Calculated properties

Within r²SCAN, a neutral P vacancy (V_P) in LiEuPSe4 [Ama2, #40] (28-atom cell) is found to have a DOS near EF (about ±0.4 eV) of 0.799 states/eV per atom, an electron spin polarization in an energy window around EF of 97.68 %, a net μ_spin per cell of 27 μB and a largest local spin magnetic moment μ_spin of 6.763 μB.
Within AM05, Sc3UCo6Ge2 [P3m1, #156] is found to have an E_form of -0.49 eV/atom.
A (110) slab of Ti2WAl [P4/mmm, #123] (9.1 Å film) was studied in r²SCAN, where its surface energy γ equals 2.41 J/m2.
Substitutional Ti on the Ta site (Ti_Ta) in TaIr5Al4 [P4/mmm, #123] (1 in 4) was studied in HSE06 (remark: doubtful), where its DOS near EF (about ±0.4 eV) equals 0.165 states/eV per atom.
Within r²SCAN, a free-standing 2D crystal of AlGeTe3 [P-31m, #162] (1 layer) is found to have an ionisation energy of 5.49 eV.
Within HSE06, the (11-20) surface of Nb2WMoC4 [P3m1] (5.9 Å film) (remark: doubtful: it includes the strain energy of another functional's geometry) is found to have a surface energy γ of 3.16 J/m2.
Y2SiGe2 [C2/m, #12] was studied in vdW-DF-cx, where its DOS near EF (about ±0.4 eV) equals 0.342 states/eV per atom.
Ag2GeS2Te [Imm2, #44] was studied in HSE06, where its computed Eg equals 1.00 eV.